DFT results

Q: What does r2SCAN+rVV10 give for a surface Zn atom (bonded to 3 O, and to F of the adsorbate; level with the adsorbate-free surface's top heavy atom) beside intact adsorbed MoF6 on bare wurtzite ZnO(10-10) (coverage 0.75 per nm²) (remark: at best metastable, as a reacted form is lower; a bond of the surface opens)?
A: The smallest bonded Zn–O distance is 1.93 Å, the longest Zn–O bond length is 1.99 Å and the substrate–adsorbate bond distance d(Zn–F) is 2.04 Å.